Calculated properties

With PBEsol, we obtain for GeZn<sub>2</sub>PSb (No. 99) a density of states within about 0.2 eV of the Fermi energy of 0.333 states/eV per atom.